rhombohedral GaAgPd$_2$Sc$_4$ (R$\bar{3}$m), $\mathrm{Ag_{Sc}}^{0}$ (14-fold site), 32-atom cell, from the pure elements; SG4 (remark: doubtful: it includes the strain energy of another functional's geometry); defect formation enthalpy ΔH$_f$ 0.82 eV